MnCo5Ga4 in P4/mmm, (103) surface plane by r²SCAN => E_surf 1.90 J/m²